At the rev-vdW-DF2 level, MoO(OH)Br2(a) → MoOBr2(a) + OH(a) on the molybdenum (321) surface (remark: further bonds break past the saddle) shows a TS Mo···O distance (bond cleavage) of 2.45 Å, a TS imaginary mode frequency with a frozen slab (absolute value) of 182 cm^-1, a q_ads(TS), net Bader charge of -1.92 e and a zero-point energy correction to the forward activation energy of -0.04 eV.